Q: What does GGA-PBEsol give for ordered Zr₀.₅Ti₀.₅Ge (Pmmn) (under 3 GPa)?
A: The longest center-to-vertex distance in the Ge coordination polyhedron is 2.879 angstrom and the dilatation ΔV/V is -2.333 %.

Task: estimate the PET-OMat-S (machine-learned potential) result for ZrScPb2 (Pmmm).
Answer: ΔE_f -0.2 eV atom⁻¹